Simulation summary

| formula | case | theory | remark | transition level above valence band of SnO (+2/0) [eV] |
|---|---|---|---|---|
| V_O near the amorphous-Al2O3/SnO(001) interface | distance to interface 2 = 2.6 Å, in a-Al2O3, Al coordination number 3 | TASK | one site in one model; one charge is only metastable; a lower structure may be missing; the same calculation in HSE06 missed its lab check | -0.13 |